First-principles data

(0001)-oriented wurtzite-phase ZnO, surface-hydroxylated to 5.6 bridging OH groups/nm², C atom (bonded to O and 2 C) of intact adsorbed acetylacetone (enol), areal coverage of 0.92 per square nanometer | PBEsol ΔSCF on r2SCAN+rVV10 geometries (remark: not checked against measurements; the slab has an unscreened polarization field; at best metastable, as a reacted form is lower; a bond of the surface opens; less sure, as electrons probably drifted into a level that the hole pulls down) | C 1s XPS chemical shift with respect to the C atom of gaseous acetylacetone that is bonded to O and 2 C and lies 1.25, 1.43 and 1.50 Å from its non-hydrogen neighbours: -2.99 eV